Simulation summary

r2SCAN+rVV10 run on TlBaSe2 (thallium barium selenide) in No. 121 finished: static dielectric constant = 25.1
r2SCAN+rVV10 run on BaAgP3O9 in P212121 finished: crystallographic density Dx = 4.07 g cm⁻³, formation energy ΔEcp relative to the most competing phases = 6 meV/atom, cohesive energy Ec = 5.38 eV/atom
r2SCAN+rVV10 run on Cs3AuO (cesium gold oxide) in No. 194 finished: max. Brillouin FOM (n⁷p²/ρv) = 842 10⁻⁹ m² s/kg, mean refractive index change per unit pressure = 62.42 10⁻³ per GPa, maximum acousto-optic figure of merit M2 for longitudinal waves = 115.62 10⁻¹⁵ s³/kg
r2SCAN+rVV10 run on tetragonal GeS2 in I-42d (remark: without LO-TO splitting) finished: highest Γ-point phonon frequency = 407 1/cm